DFT results

Ca1 Rh8 Sr3 (#8) | r2SCAN+D3(BJ) (remark: doubtful: the average over energy may be far from the value at the Fermi level itself, and can even change the other way) | mean density of states in a window of roughly ±0.4 eV centred on E_F: 1.025 states/eV per atom
Fe2 O9 Sn1 Sr3 (#147), neutral strontium vacancy (VSr) (site 1 of 2), vs. pure elements, 45 atoms/cell | hybrid DFT (HSE06) (remark: doubtful: it includes the strain energy of another functional's geometry) | E_form: 9.92 eV
HfTi2Ni2Si3 (Pm), neutral Ni vacancy (3-fold site), 32-atom cell, from the pure elements | r2SCAN+rVV10 | E_form: 1.08 eV
Al4 Cu2 Fe1 (#139) | mTASK | mean density of states in a window of roughly ±0.2 eV centred on E_F: 0.418 states/eV per atom
Ag1 S4 Ti1 Y1 (#74) | DFT (r2SCAN) | threshold energy for strong absorption (10 per micrometer): 1.477 eV | R at 589 nm: 38.32 % | refractive index at 589 nm: 3.307 | extinction coefficient k at 589 nm: 1.701 | refractive index at 193 nm: 2.071 | extinction coefficient k at 193 nm: 1.211
Ba3 O9 Pb1 Ti2 (#164), neutral lead-on-titanium antisite defect (PbTi), vs. pure elements, 30 atoms/cell | SevenNet-0+D3(BJ) (machine-learned potential) | E_form: 7.26 eV
Ga4Al3InAs4Sb4 (Cm) | DFT (r2SCAN) | heat of formation: -0.14 eV/atom
Pd4 Ti1 (#87) | EAM (force field) (remark: without LO-TO splitting) | highest-frequency Γ mode without LO–TO splitting: 245 cm⁻¹